First-principles data

4H-SiC (P6$_{3}$mc, no. 186), Au atom occupying a Si lattice site, 4H phase, 1×10²⁰ defects/cm³ on Si h sites, -1 charge state, spin moment 2 μ$_{B}$ each, excluding scattering by free carriers; r²SCAN + T-matrix and Boltzmann transport (remark: this method missed its lab check on dopants that give free carriers; the defect's scattering is probably a little low; leaves out scattering by the defect's spin or reorientation; the force constants are rough; sensitive to a small gap between the defect's levels); mode-averaged phonon-defect scattering rate at ν = 2 THz: 190 ns⁻¹; mode-averaged phonon-defect scattering rate at ν = 3 THz: 260 ns⁻¹; mode-averaged phonon-defect scattering rate at ν = 4 THz: 89 ns⁻¹; mode-averaged phonon-defect scattering rate at ν = 6 THz: 240 ns⁻¹; mode-averaged phonon-defect scattering rate at ν = 8 THz: 160 ns⁻¹; mode-averaged phonon-defect scattering rate at ν = 12 THz: 120 ns⁻¹
beta-Si3N4 (P63/m), C on Si's site, neutral, 1e20 defects/cm³; HSE06 (partly with r²SCAN force constants) + T-matrix and Boltzmann transport (remark: the same calculation in r2SCAN missed its lab check; this method makes the pure crystal's conductivity far too high); mode-averaged phonon-defect scattering rate at ν = 2 THz: 0.15 ns⁻¹; mode-averaged phonon-defect scattering rate at ν = 3 THz: 1.4 ns⁻¹; mode-averaged phonon-defect scattering rate at ν = 4 THz: 2.8 ns⁻¹; mode-averaged phonon-defect scattering rate at ν = 6 THz: 13 ns⁻¹; mode-averaged phonon-defect scattering rate at ν = 8 THz: 42 ns⁻¹; mode-averaged phonon-defect scattering rate at ν = 12 THz: 76 ns⁻¹
diamond (C), substitutional O, net charge +1, 1 unpaired e⁻, 1E20 defects/cc, free-carrier scattering omitted; r²SCAN + T-matrix and Boltzmann transport (remark: this method missed its lab check on dopants that give free carriers; leaves out scattering by the defect's spin or reorientation); mode-averaged phonon-defect scattering rate at ν = 4 THz: 0.19 ns⁻¹; mode-averaged phonon-defect scattering rate at ν = 6 THz: 1.1 ns⁻¹; mode-averaged phonon-defect scattering rate at ν = 8 THz: 4.3 ns⁻¹; mode-averaged phonon-defect scattering rate at ν = 12 THz: 47 ns⁻¹; mode-averaged phonon-defect scattering rate at ν = 16 THz: 150 ns⁻¹; mode-averaged phonon-defect scattering rate at ν = 24 THz: 110 ns⁻¹
zinc-blende AlP (F-43m), Ge on P's site, charge -1, no free-carrier scattering, 1e20 defects/cm³; r²SCAN + T-matrix and Boltzmann transport (remark: this method missed its lab check on dopants that give free carriers; the defect's scattering is probably a little low); mode-averaged phonon-defect scattering rate at ν = 1 THz: 0.11 ns⁻¹; mode-averaged phonon-defect scattering rate at ν = 1.5 THz: 0.75 ns⁻¹; mode-averaged phonon-defect scattering rate at ν = 2 THz: 4.1 ns⁻¹; mode-averaged phonon-defect scattering rate at ν = 3 THz: 140 ns⁻¹; mode-averaged phonon-defect scattering rate at ν = 4 THz: 86 ns⁻¹; mode-averaged phonon-defect scattering rate at ν = 6 THz: 65 ns⁻¹
zinc-blende GeSi (F-43m), Be on Ge's site, ordered model, charge -2, no free-carrier scattering, 1e20 defects/cm³; HSE06 (partly with r²SCAN force constants) + T-matrix and Boltzmann transport (remark: the same calculation in r2SCAN missed its lab check on dopants that give free carriers; from a small supercell, whose images affect the defect strongly; the real, disordered material conducts heat much less well); mode-averaged phonon-defect scattering rate at ν = 0.5 THz: 0.0097 ns⁻¹; mode-averaged phonon-defect scattering rate at ν = 1 THz: 0.15 ns⁻¹; mode-averaged phonon-defect scattering rate at ν = 1.5 THz: 0.73 ns⁻¹; mode-averaged phonon-defect scattering rate at ν = 2 THz: 2.3 ns⁻¹; mode-averaged phonon-defect scattering rate at ν = 3 THz: 16 ns⁻¹; mode-averaged phonon-defect scattering rate at ν = 4 THz: 58 ns⁻¹
Ge, substitutional Y, off-centre Y configuration, q = +1, n$_{def}$ = 1 × 10^20 cm^-3, phonon–electron scattering omitted; r²SCAN + T-matrix and Boltzmann transport (remark: this method missed its lab check on dopants that give free carriers; rough, as an atom is too loosely held to be harmonic; sensitive to a small gap between the defect's levels); mode-averaged phonon-defect scattering rate at ν = 0.5 THz: 0.41 ns⁻¹; mode-averaged phonon-defect scattering rate at ν = 1 THz: 160 ns⁻¹; mode-averaged phonon-defect scattering rate at ν = 1.5 THz: 66 ns⁻¹; mode-averaged phonon-defect scattering rate at ν = 2 THz: 130 ns⁻¹; mode-averaged phonon-defect scattering rate at ν = 3 THz: 98 ns⁻¹; mode-averaged phonon-defect scattering rate at ν = 4 THz: 34 ns⁻¹
wurtzite AlN (P63mc), O on N's site, charge +1, no free-carrier scattering, 1e20 defects/cm³; r²SCAN + T-matrix and Boltzmann transport (remark: this method missed its lab check on dopants that give free carriers; the defect's scattering is probably a little low); mode-averaged phonon-defect scattering rate at ν = 2 THz: 0.025 ns⁻¹; mode-averaged phonon-defect scattering rate at ν = 3 THz: 0.15 ns⁻¹; mode-averaged phonon-defect scattering rate at ν = 4 THz: 0.51 ns⁻¹; mode-averaged phonon-defect scattering rate at ν = 6 THz: 3.3 ns⁻¹; mode-averaged phonon-defect scattering rate at ν = 8 THz: 26 ns⁻¹; mode-averaged phonon-defect scattering rate at ν = 12 THz: 27 ns⁻¹
c-In$_{2}$O$_{3}$, Y atom occupying an In lattice site, indium site of C2 point symmetry, uncharged, [defect] = 1 × 10²⁶ m⁻³; HSE06 (partly with r²SCAN force constants) + T-matrix and Boltzmann transport (remark: the same calculation in r2SCAN missed its lab check); mode-averaged phonon-defect scattering rate at ν = 0.5 THz: 0.0030 ns⁻¹; mode-averaged phonon-defect scattering rate at ν = 1 THz: 0.043 ns⁻¹; mode-averaged phonon-defect scattering rate at ν = 1.5 THz: 0.21 ns⁻¹; mode-averaged phonon-defect scattering rate at ν = 2 THz: 0.67 ns⁻¹; mode-averaged phonon-defect scattering rate at ν = 3 THz: 3.5 ns⁻¹; mode-averaged phonon-defect scattering rate at ν = 4 THz: 6.1 ns⁻¹
wurtzite BeO (P6$_{3}$mc, no. 186), Hf atom occupying a Be lattice site, charge state +2, free-carrier scattering neglected, defect concentration 1 × 10²⁰ cm⁻³; r²SCAN + T-matrix and Boltzmann transport (remark: this method missed its lab check on dopants that give free carriers; the defect's scattering is probably a little low; rough, as an atom is too loosely held to be harmonic); mode-averaged phonon-defect scattering rate at ν = 3 THz: 1300 ns⁻¹; mode-averaged phonon-defect scattering rate at ν = 4 THz: 150 ns⁻¹; mode-averaged phonon-defect scattering rate at ν = 6 THz: 83 ns⁻¹; mode-averaged phonon-defect scattering rate at ν = 8 THz: 95 ns⁻¹; mode-averaged phonon-defect scattering rate at ν = 12 THz: 120 ns⁻¹; mode-averaged phonon-defect scattering rate at ν = 16 THz: 160 ns⁻¹
beta-Ga2O3 (C2/m), vacancy on O's site, threefold (two octahedral Ga neighbors) O site, charge +2, no free-carrier scattering, 1e20 defects/cm³; r²SCAN + T-matrix and Boltzmann transport (remark: this method missed its lab check on dopants that give free carriers; the defect's scattering is probably a little low; the longest shear waves are probably too slow; a lower structure may have been missed; this charge state may not be the stable one); mode-averaged phonon-defect scattering rate at ν = 1 THz: 2.4 ns⁻¹
zinc blende BN, Y atom occupying a B lattice site, charge q = 0, n$_{def}$ = 1×10²⁰ cm⁻³; r²SCAN + T-matrix and Boltzmann transport (remark: this method missed its lab check); mode-averaged phonon-defect scattering rate at ν = 3 THz: 8.5 ns⁻¹; mode-averaged phonon-defect scattering rate at ν = 4 THz: 280 ns⁻¹; mode-averaged phonon-defect scattering rate at ν = 6 THz: 120 ns⁻¹; mode-averaged phonon-defect scattering rate at ν = 8 THz: 71 ns⁻¹; mode-averaged phonon-defect scattering rate at ν = 12 THz: 110 ns⁻¹; mode-averaged phonon-defect scattering rate at ν = 16 THz: 130 ns⁻¹
InP, Hf atom occupying an In lattice site, charge state +1, free-carrier scattering neglected, defect concentration 1 × 10²⁰ cm⁻³; HSE06 (partly with r²SCAN force constants) + T-matrix and Boltzmann transport (remark: the same calculation in r2SCAN missed its lab check on dopants that give free carriers; the defect's scattering is probably a little low); mode-averaged phonon-defect scattering rate at ν = 0.5 THz: 0.053 ns⁻¹; mode-averaged phonon-defect scattering rate at ν = 1 THz: 1.3 ns⁻¹; mode-averaged phonon-defect scattering rate at ν = 1.5 THz: 12 ns⁻¹; mode-averaged phonon-defect scattering rate at ν = 2 THz: 28 ns⁻¹; mode-averaged phonon-defect scattering rate at ν = 3 THz: 15 ns⁻¹
wurtzite GaN (P63mc), Ta on Ga's site, charge +2, no free-carrier scattering, 1e20 defects/cm³; HSE06 (partly with r²SCAN force constants) + T-matrix and Boltzmann transport (remark: the same calculation in r2SCAN missed its lab check on dopants that give free carriers; the defect's scattering is probably a little low; from a small supercell, whose images affect the defect strongly); mode-averaged phonon-defect scattering rate at ν = 1 THz: 0.17 ns⁻¹; mode-averaged phonon-defect scattering rate at ν = 1.5 THz: 0.96 ns⁻¹; mode-averaged phonon-defect scattering rate at ν = 2 THz: 3.8 ns⁻¹; mode-averaged phonon-defect scattering rate at ν = 3 THz: 48 ns⁻¹; mode-averaged phonon-defect scattering rate at ν = 4 THz: 93 ns⁻¹; mode-averaged phonon-defect scattering rate at ν = 6 THz: 51 ns⁻¹
MgO, Bi atom occupying a Mg lattice site, charge state +1, free-carrier scattering neglected, defect concentration 1 × 10²⁰ cm⁻³; PBEsol (partly with r²SCAN force constants) + T-matrix and Boltzmann transport (remark: the same calculation in r2SCAN missed its lab check on dopants that give free carriers; the defect's scattering is probably a little low); mode-averaged phonon-defect scattering rate at ν = 2 THz: 12 ns⁻¹; mode-averaged phonon-defect scattering rate at ν = 3 THz: 480 ns⁻¹; mode-averaged phonon-defect scattering rate at ν = 4 THz: 180 ns⁻¹; mode-averaged phonon-defect scattering rate at ν = 6 THz: 92 ns⁻¹; mode-averaged phonon-defect scattering rate at ν = 8 THz: 150 ns⁻¹; mode-averaged phonon-defect scattering rate at ν = 12 THz: 230 ns⁻¹
alpha-Al2O3 (R-3c), C on Al's site, neutral, 1 unpaired electron, C relaxed off the site, 1e20 defects/cm³; HSE06 (partly with r²SCAN force constants) + T-matrix and Boltzmann transport (remark: the same calculation in r2SCAN missed its lab check; leaves out scattering by the defect's spin or reorientation); mode-averaged phonon-defect scattering rate at ν = 2 THz: 0.57 ns⁻¹; mode-averaged phonon-defect scattering rate at ν = 3 THz: 2.9 ns⁻¹; mode-averaged phonon-defect scattering rate at ν = 4 THz: 11 ns⁻¹; mode-averaged phonon-defect scattering rate at ν = 6 THz: 95 ns⁻¹; mode-averaged phonon-defect scattering rate at ν = 8 THz: 140 ns⁻¹; mode-averaged phonon-defect scattering rate at ν = 12 THz: 180 ns⁻¹
AlAs, H atom occupying an As lattice site, off-centre H configuration, q = +2, n$_{def}$ = 1 × 10^20 cm^-3, phonon–electron scattering omitted; PBEsol (partly with r²SCAN force constants) + T-matrix and Boltzmann transport (remark: the same calculation in r2SCAN missed its lab check on dopants that give free carriers; the defect's scattering is probably a little low); mode-averaged phonon-defect scattering rate at ν = 0.5 THz: 0.16 ns⁻¹; mode-averaged phonon-defect scattering rate at ν = 1 THz: 3.0 ns⁻¹; mode-averaged phonon-defect scattering rate at ν = 1.5 THz: 23 ns⁻¹; mode-averaged phonon-defect scattering rate at ν = 2 THz: 120 ns⁻¹; mode-averaged phonon-defect scattering rate at ν = 3 THz: 110 ns⁻¹; mode-averaged phonon-defect scattering rate at ν = 4 THz: 110 ns⁻¹
rutile GeO2 (P42/mnm), As on Ge's site, charge +1, no free-carrier scattering, 1e20 defects/cm³; r²SCAN + T-matrix and Boltzmann transport (remark: this method missed its lab check on dopants that give free carriers; the defect's scattering is probably a little low; the change in the bonds probably reaches beyond the atoms calculated); mode-averaged phonon-defect scattering rate at ν = 1.5 THz: 0.036 ns⁻¹; mode-averaged phonon-defect scattering rate at ν = 2 THz: 0.12 ns⁻¹; mode-averaged phonon-defect scattering rate at ν = 3 THz: 0.76 ns⁻¹; mode-averaged phonon-defect scattering rate at ν = 4 THz: 3.4 ns⁻¹; mode-averaged phonon-defect scattering rate at ν = 6 THz: 18 ns⁻¹; mode-averaged phonon-defect scattering rate at ν = 8 THz: 23 ns⁻¹
Si, substitutional As, charge state +1, free-carrier scattering neglected, defect concentration 1 × 10²⁰ cm⁻³; HSE06 (partly with r²SCAN force constants) + T-matrix and Boltzmann transport (remark: the same calculation in r2SCAN missed its lab check on dopants that give free carriers); mode-averaged phonon-defect scattering rate at ν = 1 THz: 0.079 ns⁻¹; mode-averaged phonon-defect scattering rate at ν = 1.5 THz: 0.47 ns⁻¹; mode-averaged phonon-defect scattering rate at ν = 2 THz: 2.0 ns⁻¹; mode-averaged phonon-defect scattering rate at ν = 3 THz: 35 ns⁻¹; mode-averaged phonon-defect scattering rate at ν = 4 THz: 80 ns⁻¹; mode-averaged phonon-defect scattering rate at ν = 6 THz: 40 ns⁻¹
cubic BAs (F-43m), La on B's site, neutral, La relaxed off the site, 1e20 defects/cm³; r²SCAN + T-matrix and Boltzmann transport (remark: this method missed its lab check; rough, as an atom is too loosely held to be harmonic; its structure depends on the supercell's size); mode-averaged phonon-defect scattering rate at ν = 1.5 THz: 14 ns⁻¹; mode-averaged phonon-defect scattering rate at ν = 2 THz: 9.7 ns⁻¹; mode-averaged phonon-defect scattering rate at ν = 3 THz: 110 ns⁻¹; mode-averaged phonon-defect scattering rate at ν = 4 THz: 140 ns⁻¹; mode-averaged phonon-defect scattering rate at ν = 6 THz: 99 ns⁻¹; mode-averaged phonon-defect scattering rate at ν = 8 THz: 100 ns⁻¹
ZnO, Ca atom occupying a Zn lattice site, charge q = 0, n$_{def}$ = 1×10²⁰ cm⁻³; HSE06 (partly with r²SCAN force constants) + T-matrix and Boltzmann transport (remark: the same calculation in r2SCAN missed its lab check; the longest shear waves are probably too slow); mode-averaged phonon-defect scattering rate at ν = 0.5 THz: 0.052 ns⁻¹; mode-averaged phonon-defect scattering rate at ν = 1 THz: 0.61 ns⁻¹
zinc-blende GaAs (F-43m), Ti on Ga's site, charge +1, no free-carrier scattering, 1e20 defects/cm³; PBEsol (partly with r²SCAN force constants) + T-matrix and Boltzmann transport (remark: the same calculation in r2SCAN missed its lab check on dopants that give free carriers; the defect's scattering is probably a little low; from a small supercell, whose images affect the defect strongly); mode-averaged phonon-defect scattering rate at ν = 0.5 THz: 0.099 ns⁻¹; mode-averaged phonon-defect scattering rate at ν = 1 THz: 2.3 ns⁻¹; mode-averaged phonon-defect scattering rate at ν = 1.5 THz: 22 ns⁻¹; mode-averaged phonon-defect scattering rate at ν = 2 THz: 57 ns⁻¹; mode-averaged phonon-defect scattering rate at ν = 3 THz: 40 ns⁻¹; mode-averaged phonon-defect scattering rate at ν = 4 THz: 7.9 ns⁻¹
ZnInGaO4 (R3m), Mg on Ga's site, ordered model, charge -1, no free-carrier scattering, 1e20 defects/cm³; HSE06 (partly with r²SCAN force constants) + T-matrix and Boltzmann transport (remark: the same calculation in r2SCAN missed its lab check on dopants that give free carriers; the defect's scattering is probably a little low; the real, disordered material conducts heat much less well); mode-averaged phonon-defect scattering rate at ν = 0.5 THz: 0.0055 ns⁻¹; mode-averaged phonon-defect scattering rate at ν = 1 THz: 0.079 ns⁻¹; mode-averaged phonon-defect scattering rate at ν = 1.5 THz: 0.36 ns⁻¹; mode-averaged phonon-defect scattering rate at ν = 2 THz: 1.1 ns⁻¹; mode-averaged phonon-defect scattering rate at ν = 3 THz: 22 ns⁻¹; mode-averaged phonon-defect scattering rate at ν = 4 THz: 11 ns⁻¹
zinc blende BP (F$\bar{4}$3m, no. 216), Ta atom occupying a B lattice site, off-centre Ta configuration, q = +2, n$_{def}$ = 1 × 10^20 cm^-3, phonon–electron scattering omitted; r²SCAN + T-matrix and Boltzmann transport (remark: this method missed its lab check on dopants that give free carriers); mode-averaged phonon-defect scattering rate at ν = 1.5 THz: 1.7 ns⁻¹; mode-averaged phonon-defect scattering rate at ν = 2 THz: 8.4 ns⁻¹; mode-averaged phonon-defect scattering rate at ν = 3 THz: 500 ns⁻¹; mode-averaged phonon-defect scattering rate at ν = 4 THz: 360 ns⁻¹; mode-averaged phonon-defect scattering rate at ν = 6 THz: 100 ns⁻¹; mode-averaged phonon-defect scattering rate at ν = 8 THz: 170 ns⁻¹
cassiterite (SnO$_{2}$), Zn atom occupying a Sn lattice site, charge state -2, free-carrier scattering neglected, defect concentration 1 × 10²⁰ cm⁻³; PBEsol (partly with r²SCAN force constants) + T-matrix and Boltzmann transport (remark: the same calculation in r2SCAN missed its lab check on dopants that give free carriers; the defect's scattering is probably a little low; the change in the bonds probably reaches beyond the atoms calculated); mode-averaged phonon-defect scattering rate at ν = 1.5 THz: 1.0 ns⁻¹; mode-averaged phonon-defect scattering rate at ν = 2 THz: 3.1 ns⁻¹; mode-averaged phonon-defect scattering rate at ν = 3 THz: 31 ns⁻¹; mode-averaged phonon-defect scattering rate at ν = 4 THz: 32 ns⁻¹; mode-averaged phonon-defect scattering rate at ν = 6 THz: 75 ns⁻¹; mode-averaged phonon-defect scattering rate at ν = 8 THz: 68 ns⁻¹